{"compound": "a C vacancy near the interface of SiO2 on the polar faces of 4H-SiC (model 3)", "system": "1.2 Å into the 4H-SiC from interface 1, the Si face, (0001), of 4H-SiC against SiO2, at a site bonded to 4 Si", "method": "HSE06", "remark": "one site in one model", "total spin magnetization in charge state -2 [μB]": 0.00, "shortest Si–Si internuclear distance across the vacancy with defect charge q = -2 [Å]": 2.43}
{"compound": "Al(CH₃)₃ on Al-terminated Al₃Ta(110) with 7.2 Br atoms per nm² preadsorbed", "system": "1.4 nm² cell", "method": "r2SCAN+rVV10//rev-vdW-DF2", "remark": "the same calculation in rev-vdW-DF2 missed its lab check on clean surfaces; the surface itself rearranges; the layer rearranges into a lower form than its reference; the layer has a lower arrangement that the search missed; may include a further rebuilding of the surface", "Ead (negative = bound) [eV]": -0.67}
{"compound": "the aqueous cleavage of the Si-O bond of Si(CH2CH2CF3)(OH)2-OSiH3 (a cluster model of a low-k film or a silane's monolayer) by water (helped by H3PO4)", "system": "3 further explicit waters, etchant at 1 mol/L, associative path", "method": "r2SCAN-D4/SMD//B3LYP-D4", "remark": "this method missed its lab check", "relative Gibbs energy of the pre-reactive complex (25 °C, separated reactants as zero) [kJ/mol]": 26.8, "relative Gibbs energy of intermediate 1 (adduct, 25 °C, separated reactants = 0) [kJ/mol]": 74.1, "relative Gibbs energy of the adduct INT2 (25 °C, separated reactants as zero) [kJ/mol]": 82.9, "TS3 free energy vs. free reactants (H transfer with Si-O bond rupture, 25 °C) [kJ/mol]": 81.4, "G(product complex) − G(separated reactants) at 25 °C [kJ/mol]": 37.6}
{"compound": "(0001)-oriented α-Al₂O₃ with its surface hydroxylated to 15.3 bridging OH per nm²", "system": "C atom (in a molecule with no bond to the surface; bonded to 4 C) of intact adsorbed dicobalt hexacarbonyl tert-butylacetylene, coverage 0.73 per nm²", "method": "r2SCAN+rVV10", "smallest bonded C–C distance [Å]": 1.50, "d_max(C–C) [Å]": 1.54, "vertical offset Δz from the highest non-H atom of the pre-adsorption surface [Å]": 4.2}
{"compound": "zinc-blende InP", "space_group": "F-43m", "system": "Zr migration by the interstitial mechanism, path: the lowest for long-range travel, charge +4", "method": "r2SCAN", "remark": "this method missed its lab check", "migration volume ΔVm = ∂Em/∂P [Å3]": 2.0, "∂Em/∂ε_biax in the (001) plane, tensile strain positive [meV/%]": -8, "(∂Em/∂ε)_min over orientations, uniaxial stress along [110], tension positive [meV/%]": -32, "largest (most positive) strain coefficient of the migration energy among orientations, under uniaxial tension along [110] [meV/%]": 24}
{"compound": "amorphous In-Ga-O with In:Ga = 1:1", "system": "O atom (bonded to 3 Ga at 1.86 to 1.96 Å), defect-free, quenched sample 6", "method": "HSE06 on r2SCAN geometries", "remark": "such values missed their lab check; a learned potential made the glass", "¹⁷O quadrupole coupling C_Q (eQV_zz/h) [MHz]": 4.07}
{"compound": "hydroxylated (101) surface of α-cristobalite SiO₂, 4.9 OH nm⁻², all single silanols", "system": "reaction O-Si(OEt)3* → O-SiH(OEt)2* + MeCH=O (β-hydride elimination; following O-H* + Si(OEt)4 → O-Si(OEt)3* + EtOH; the grafted Si is bonded to one O of the surface), 1.63 nm² cell", "method": "r2SCAN+rVV10", "transition-state Bader charge of the reacting Si atom [e]": 3.26, "transition-state Bader charge of the reacting C atom [e]": 0.90, "transition-state Bader charge of the reacting O atom [e]": -1.33, "transition-state Bader charge of the reacting H atom [e]": -0.56}
{"compound": "gaseous Mo(OSi(NH2)3)(N(CH3)2)3", "method": "ωB97X-D3(BJ)", "dipole moment [D]": 3.70}
{"compound": "hydroxylated monoclinic HfO2(-111), with 2.3 terminal OH, 2.3 bridging OH and 2.3 H2O per nm²", "system": "surface Hf atom (bonded to 6 O, and to O of the adsorbate; 1.9 Å below the adsorbate-free surface's top heavy atom) beside intact adsorbed acetic acid, coverage 0.76 per nm²", "method": "r2SCAN ΔSCF on r2SCAN+rVV10 geometries", "remark": "its lab check passed, but had no case like this; its calibration, in a metal, may not carry over; at best metastable, as a reacted form is lower; less sure for a transition metal in a compound", "BE(Hf 4f7/2) relative to E_vac of the surface prior to adsorption (single-line experimental calibration) [eV]": 21.22}
{"compound": "AlN", "system": "beryllium–vacancy defect pair (Be_Al–Vac_N), charge -1, spin 1/2, about Cs symmetry, nucleus: Al with 4 N at 1.86 to 1.91 Å, 5.86 Å from the atom with the most spin, mean of 2 alike", "method": "HSE06", "remark": "the sign means little, as η is near 1", "quadrupole coupling constant CQ(²⁷Al) [MHz]": 2.82, "EFG asymmetry (Vxx − Vyy)/Vzz": 0.95}
{"compound": "a single In adatom at a B step (with a triangular microfacet) of Au(111)", "method": "transition-state theory on r2SCAN+rVV10", "remark": "this method missed its lab check on barriers", "step-edge diffusion hop rate per path along the lower side of the step at 25 °C [s⁻¹]": 1.2e+09, "step-edge diffusion hop rate per path along the lower side of the step at 100 °C [s⁻¹]": 5e+09, "step-edge diffusion hop rate per path along the lower side of the step at 250 °C [s⁻¹]": 2.5e+10, "step-edge diffusion hop rate per path along the lower side of the step at 400 °C [s⁻¹]": 6.3e+10}
{"compound": "gaseous Fe(iPr-amd)", "system": "name: (N,N'-diisopropylacetamidinato)iron", "method": "binary-encounter-Bethe (BEB) theory on G0W0 levels//ωB97X-D3(BJ)", "remark": "not checked against measurements; a ground state's spin is unsure", "Maxwell-averaged electron ionisation rate coefficient ⟨σv⟩ at Te = 2 eV [m³/s]": 1.9e-15, "Maxwell-averaged electron ionisation rate coefficient ⟨σv⟩ at Te = 3 eV [m³/s]": 9.6e-15, "Maxwell-averaged electron ionisation rate coefficient ⟨σv⟩ at Te = 5 eV [m³/s]": 4.8e-14, "Maxwell-averaged electron ionisation rate coefficient ⟨σv⟩ at Te = 10 eV [m³/s]": 2.2e-13}
{"compound": "amorphous In-Zn-O with In:Zn = 1:2", "system": "Zn atom (neighbours O at 1.92, 1.92 and 1.94 Å; nearest metal Zn at 2.86 Å; 2.52 Å from the defect) at an O vacancy (charge +2; the missing O was bonded to 1 In and 3 Zn; nearest metals Zn at 2.0 Å, Zn at 2.1 Å, Zn at 2.5 Å, In at 2.8 Å and In at 2.9 Å)", "method": "LAK on r2SCAN geometries", "remark": "such values missed their lab check; a learned potential made the glass; includes a lasting rearrangement of the glass", "C_Q(⁶⁷Zn) [MHz]": 47.6, "electric-field-gradient (EFG) asymmetry η": 0.34}
{"compound": "amorphous In-Ga-Zn-O (In:Ga:Zn = 3:2:1)", "system": "O atom (bonded to 2 In and 2 Ga at 1.86 to 2.37 Å), defect-free, quenched sample 8", "method": "r2SCAN", "remark": "such values missed their lab check; a learned potential made the glass; the sign means little, as η is near 1", "¹⁷O quadrupole coupling C_Q (eQV_zz/h) [MHz]": -3.09, "electric-field-gradient (EFG) asymmetry η": 0.98}
{"compound": "free-standing single layer of 1T-HfS₂ with one adsorbed silicon atom", "method": "dielectric-dependent range-separated hybrid r2SCAN", "favoured charge state q for EF in the middle of the gap [e]": 2, "maximum stable charge state [e]": 2, "q_min (stable charge states) [e]": -1}
{"compound": "diamond (C)", "system": "boron–carbon defect pair (B_C–Cᵢ), in its lowest form at each charge", "method": "HSE06", "remark": "the spin is unsure", "trap level Et − Ev (0/-1) [eV]": 2.39, "shift per unit pressure of the (0/-1) defect level measured from the valence band edge, ET − EV [meV/GPa]": 7, "∂(E_CBM − ε(0/-1))/∂P [meV/GPa]": -2}